Crystal	System	Method	Remark	out-of-plane IR intensity per cell [km/mol]
m-HfO$_{2}$($\bar{1}$11) surface without adsorbates	band of the symmetric C-H stretch of CH3 bonded to Si (the lower in wavenumber of 2 such; one mode per cell) at the reacting site after the step SiMe2(NMe2)2 → SiMe2(NMe2)* + NMe2*, cell area 1.3 nm²	DFT (PBEsol)	not checked against measurements; the product may have lower forms	60